Calculated properties

According to DFT (PBEsol), BaSrSb2O7 (Amm2) (remark: doubtful: the cell and its end members may not have kept one structure) has a ΔH_mix relative to Sr2Sb2O7 (Cmcm) and Ba2Sb2O7 (Cmcm) of 4.308 meV/atom.

According to AM05, ordered Ba0.5Sr1.5Sb2O7 (Amm2) (remark: doubtful: it includes the strain energy of another functional's geometry) has a ΔH_mix relative to Sr2Sb2O7 (Cmcm) and Ba2Sb2O7 (Cmcm) of 6.633 meV/atom.